DFT results

[r2SCAN] Ti2CdO5 in Cmcm: formation energy = -2.74 eV per atom
[r2SCAN+rVV10] Ti3Cs4S14 in C2/c: formation energy = -1.22 eV per atom
[PBEsol] ullmannite-type PdSbS: formation energy = -0.46 eV per atom
[r2SCAN+U] elpasolite CuKCs2F6: formation energy = -2.58 eV per atom